DFT results

the asymmetric 42° grain boundary (1 0 0)/(3 2 0) in δ-Ni2Si by r2SCAN + Landauer transport (remark: this method missed its lab check on pure metals' clean boundaries; may depend on the cell's size; a form of nearly equal energy has another resistance) => ASR (area-specific resistance) 1.95 fΩ m², R̄ (incident from (1 0 0) grain) 56.8 %, R̄ (incident from (3 2 0) grain) 56.5 %, Landauer conductance divided by cross-sectional area 0.2910 ×10¹⁵ S/m²
amorphous In-Zn-O with In:Zn = 2:1, Zn atom (bonded to 4 O; 3.70 Å from the defect) at interstitial H (charge -1; as a hydroxyl; nearest metals Zn at 2.2 Å, In at 2.6 Å, Zn at 2.9 Å, In at 3.1 Å and In at 3.1 Å) by LAK on r2SCAN geometries (remark: such values missed their lab check; a learned potential made the glass; the structure isn't a minimum in HSE06; it may ionize in a larger cell; metals trap two of the electrons, and in HSE06 such forms are almost never as stable as charge +1; includes a lasting rearrangement of the glass) => QCC C_Q for Zn-67 18.5 MHz
Hf5Si3 (space group P63/mcm), r2SCAN structure by LAK + Boltzmann transport with a constant mean free path (remark: not checked against measurements) => three-axis average of the transverse orbital MR at a field-mean free path product of 100 T nm 2.5 %, three-axis average of the transverse orbital MR at a field-mean free path product of 1000 T nm 44 %, orbital Δρ/ρ (B ∥ I, three-axis average, Bℓ = 100 T nm) 1.1 %, orbital Δρ/ρ (B ∥ I, three-axis average, Bℓ = 1000 T nm) 15 %
gas-phase reaction AsH2Et → AsH3 + C2H4 by PBE0-D3(BJ) (remark: not checked against measurements) => ΔH‡ (298 K), one step 256.4 kJ/mol, one-step entropy change on activation at 298 K and 1 bar 3 J/(mol K)
rhombohedral YOF, oxygen-site silicon (SiO) by DD-RSH-CAM (remark: a charge may not be stable; the carriers may be the host's own; the host's gap may be too wide) => ε(2-/3-) − Ev 7.79 eV, Ec − ε(2-/3-) 0.74 eV, ε(3-/4-) − Ev 7.95 eV, Ec − ε(3-/4-) 0.58 eV
Cl_O in amorphous In-Ga-Zn-O (In:Ga:Zn = 4:1:1), n-type limit (EF at the CBM), chemical potentials set by ½Cl2 and ½O2, original first shell of the O site: Ga at 2.07 Å, In at 2.18, 2.19 and 2.20 Å by HSE06 (relaxed in HSE06) (remark: a learned potential made the glass; not checked against measurements; one site in one model) => formation energy at charge +1 2.29 eV
ZnO (wurtzite), Be content 25% of cation sites, (0001) layer biaxially strained by -2%, one Zn36Be12O48 quasirandom cell, no configurational averaging by DFT-LDA (remark: not checked against measurements; linear only in small strains) => electromechanical coupling factor kt² 2.7 %
gas-phase dissociation SiH(OEt)2⁻ → Si(OEt)2⁻ + H by ωB97M-V//ωB97X-D3(BJ) (remark: not checked against measurements) => energy of dissociation at 0 K 3.28 eV
5-layer stack of WSe2 in AbA BcB CbC AcA CbC stacking, stacking written from the bottom layer up, anion sites capitalized by DFT-LDA (remark: not checked against measurements) => calculated band gap 0.96 eV
α-quartz SiO2 (space group P3221), interstitial Ag, net spin 1 μB at charge +2 and 0 μB at charge +1 by DD-r2SCAN (remark: such values missed their lab check) => vertical transition energy for radiative electron capture, initial charge state +2 7.67 eV, E_opt (vertical), electron photoionization to the conduction band from charge +1 10.31 eV, vertical PL energy, valence band hole captured by the defect at q = +1 0.27 eV, vertical optical ionization energy, hole to the valence band, initial charge state +2 2.91 eV
InAs, arsenic-site boron (BAs), charge state -2, free-carrier scattering neglected, defect concentration 1 × 10²⁰ cm⁻³ by PBEsol (partly with r2SCAN force constants) + T-matrix and Boltzmann transport (remark: the same calculation in r2SCAN missed its lab check on dopants that give free carriers; the host's gap nearly or wholly closes in this functional) => average defect scattering rate of 0.5 THz phonons from mass contrast alone 0.022 ns⁻¹, average defect scattering rate of 1 THz phonons from mass contrast alone 0.52 ns⁻¹, average defect scattering rate of 1.5 THz phonons from mass contrast alone 7.4 ns⁻¹, average defect scattering rate of 2 THz phonons from mass contrast alone 9.9 ns⁻¹
hydroxylated wurtzite ZnO(0001), with 5.6 bridging OH per nm², after adsorbing 5.5 HF per nm², 1.08 nm² cell by HSE06//r2SCAN+rVV10 (remark: a rebuilt layer, which a real surface needn't reach; the polar slab has an unscreened field) => E_vac(modified) − E_vac(unmodified), each relative to the potential deep in the slab 3.35 eV
CuAu-I ordered InGaAs2 (space group P-4m2), Cu on Ga's site, In and Ga in alternate (001) planes (the real alloy is mostly random), charge -2, atom: In with 4 As at 2.59 to 2.65 Å, 4.1 Å from the defect by r2SCAN ΔSCF (remark: such values missed their lab check, which had only other elements; one k-point can split like atoms by about 0.3 eV) => In 3d core-level shift relative to the perfect crystal -0.51 eV, initial-state In 3d binding-energy shift with respect to the pristine crystal -0.50 eV, final-state contribution to the In 3d core-level shift relative to the perfect crystal -0.01 eV
a-InGaZnO4 cooled at a rate of 270 × 10¹² K/s, O atom (bonded to 4 Zn; 3.15 Å from the defect) at interstitial H (charge -1; as H on metal; nearest metals Zn at 1.7 Å, In at 1.9 Å, Ga at 2.9 Å, In at 3.1 Å and Ga at 3.5 Å) by HSE06 on r2SCAN geometries (remark: such values missed their lab check; a learned potential made the glass; usually not the lowest form at this charge; includes a lasting rearrangement of the glass) => ¹⁷O quadrupolar coupling constant C_Q -1.70 MHz
W_Ti substitutional defect in amorphous TiSi, average over sites by RPBE on r2SCAN geometries (remark: not checked against measurements; a learned potential made the glass; some hops differ from the host atom's; sites were chosen for an easy hop of the host's atom) => vacancy binding energy, Eb, with a neighbouring Ti vacancy (positive if attractive) -0.07 eV, vacancy-hop activation energy relative to Ti self-diffusion (migration barrier difference minus binding energy) 0.45 eV
an O vacancy near the interface of amorphous Al2O3 on amorphous In3GaZn2O8, 2.6 Å into the amorphous In3GaZn2O8 from interface 1, total charge 0, reaction: the O vacancy + H2 → 2 H on its cations by HSE06 + transition-state theory with a kT/h prefactor (remark: one path at one site in one model; not checked against measurements) => log10 kr (s⁻¹, ZPE-corrected, T = 125 °C) 0.9, log10 kr (s⁻¹, ZPE-corrected, T = 400 °C) 6.1
organosilicate glass (SiCOH) with CH3/Si = 1/3 (Si30C10O55H30 model), one triplet O2 molecule, at the migration bottleneck of one glass model, centred 1.66 Å from the nearest atom before gas insertion, tightest contact 2.32 Å from guest O to host H by transition-state theory on r2SCAN+rVV10 (remark: not checked against measurements; the glass is a bond-switching model; the search can miss sites where the gas takes an electron or reacts; what the saddle joins is unconfirmed; the top is approximate, as no saddle converged; uncertain by an order of magnitude or more; a real film may be far more permeable) => log10 permeability coefficient (mol m⁻¹ s⁻¹ Pa⁻¹) for that cell at 25 °C, dilute gas -19.6, log10 permeability coefficient (mol m⁻¹ s⁻¹ Pa⁻¹) for that cell at 200 °C, dilute gas -17.7, log10 permeability coefficient (mol m⁻¹ s⁻¹ Pa⁻¹) for that cell at 400 °C, dilute gas -16.7
CoAl (space group Pm-3m, no. 221), freestanding 1.2-nm-thick (110)-oriented thin film, 6-atomic-layer slab, ordered Cl adsorption on the top side at a coverage of 8.9 × 10¹⁴ atoms/cm² by DFT (PBEsol) (remark: this method missed its lab check on elements' work functions) => (Φ_top + Φ_bottom)/2 4.96 eV
polar orthorhombic HfO2 (space group 29) with cation-site Mg at 3.12% and compensating O vacancies on 1.56% of the O sublattice, (111) epitaxial film, biaxial strain of +3%, alloy modelled by one Hf31MgO63 SQS, spatially uniform switching where the spacer layers turn polar and the polar layers turn into spacers by r2SCAN+rVV10 (remark: this method missed its lab check; another path to the same state is lower; real films switch at far lower fields) => intrinsic Ec from the steepest slope of the path (forward) 11.1 MV/cm, theoretical intrinsic coercivity from the steepest slope of the polarization-reversal path, backward 9.6 MV/cm
Os (space group P6_3/mmc, no. 194), freestanding [2-1-10]-oriented nanowire, 0.44 nm in diameter,, 3 atoms/cell by PBEsol on rescaled r2SCAN geometries (remark: this method missed its lab check on elements' work functions) => electron work function 4.77 eV
TiAlN2 (space group I4_1/amd, no. 141), aluminum-site tin (SnAl), ordered phase of the alloy by RPBE on r2SCAN geometries (remark: not checked against measurements) => Sn impurity formation energy, referenced to bulk Sn and bulk Al 5.35 eV
substitutional As at the Ru site 1.3 Å below the Al-terminated RuAl(100) surface by BEEF-vdW on rescaled rev-vdW-DF2 geometries (remark: the same calculation in rev-vdW-DF2 missed its lab check on pure metals; metastable, as the impurity lies over 1 eV lower away from the site) => substitution energy E_sub with AsH3 gas minus 3/2 H2 as the As reservoir and solid Ru as the Ru reservoir 1.38 eV, impurity segregation energy, E(this site) − E(same site type 4.3 Å deep) 0.80 eV
O vacancy near the interface of HfO2/SiO2 on the Si(001) substrate, interface 2: first SiO2/HfO2 interface, depth in amorphous HfO2: 3.5 Å, nearest neighbors of site: 3 Hf by HSE06 hybrid DFT (remark: one site in one model) => net magnetic moment (spin only) in charge state +1 1 μB, nearest Hf–Hf spacing across the vacancy for q = +1 3.27 Å, peak single-atom spin from Hirshfeld population analysis, on Hf, in the +1 charge state 0.29 μB
BuNH2 adsorbed on bare Cu(111), coverage 1.14 per nm², intact by r2SCAN+rVV10 => E_def,surf 0.08 eV, E(adsorbate in adsorbed geometry) − E(relaxed free adsorbate) 0.05 eV, adsorbate-slab interaction energy, excluding deformation energies -1.36 eV, change in nonlocal dispersion energy on adsorption -0.45 eV
(110) face of silicon capped with hydrogen atoms, reaction SiH4(g) + H* → SiH3* + H2(g) (exchange with a surface group; the molecule's Si atom gives one of its own H atoms to the leaving group, and takes the surface's) at a surface Si atom, slab model with a 1.25 nm² lateral cell by ωB97M-V//r2SCAN+rVV10 with a CCSD(T) cluster correction (remark: not checked against measurements) => activation energy from the adsorbed state 2.54 eV, apparent barrier referenced to separated reactants 2.38 eV, reverse barrier from the adsorbed products 2.45 eV, overall kinetic barrier for reaction and desorption (largest cumulative climb between any state and a later one) 2.54 eV
C7H5NO4(aq), singlet, protonated at carboxyl O ×2; ligand, in any protonation state: dipicolinate by B3LYP-D4/C-PCM with no outer waters => max. harmonic vib. freq. 3701 cm⁻¹
AlN, aluminum-site ruthenium (RuAl), net magnetization 1 μB (q = +2), 0 μB (q = +1) by HSE06 hybrid DFT (remark: from an extrapolated curve; such barriers missed their lab check, and real ones can be far lower) => classical thermal barrier for hole capture from the 1D configuration-coordinate model, starting charge state +1 0.03 eV
Cu2O (space group Pn-3m), interstitial H, charge +1 by r2SCAN meta-GGA => Cu Bader charge (one atom, 5.6 Å from the defect center) 0.55 e
gas-phase ion-pair formation e⁻ + P(OEt)3 → P(OEt)2⁺ + OEt⁻ + e⁻ by r2SCAN-D4//ωB97X-D3(BJ) (remark: not checked against measurements) => thermochemical threshold at 0 K 8.44 eV
gaseous Zr(vinyl)Cl3⁻, doublet, anion of: trichloro(vinyl)zirconium by ωB97X-D3(BJ) => distance between the central Zr atom and a coordinating C atom 2.209 Å, shortest center-to-ligand Zr-Cl distance 2.430 Å, longest center-to-ligand Zr–Cl distance 2.436 Å, smallest ∠(C–Zr–Cl) 100 °, largest ∠C–Zr–Cl 117 °, smallest Cl–Zr–Cl bond angle 105 °
polar o-HfO2 co-doped on the cation sublattice with Si (3.12%) and Ti (3.12%), stress-free, one Hf30SiTiO64 SQS, monodomain, 1 = long axis, 3 = polarization direction with fluorite as the nonpolar reference by r2SCAN meta-GGA (remark: not checked against measurements) => elastic constant C44 88 GPa, elastic constant C55 63 GPa, elastic constant C66 114 GPa
a Si vacancy near the interface of pseudomorphic Si0.75Ge0.25 on Si(001), 3.4 Å into the Si0.75Ge0.25 from interface 1, at a site bonded to 4 Si, Fermi level at the VBM of Si0.75Ge0.25, against Si by HISS (remark: one site in one model; not checked against measurements) => formation energy of the defect with charge q = +2 4.64 eV, formation energy of the defect with charge q = +1 4.47 eV, formation energy of the defect with charge q = -2 5.74 eV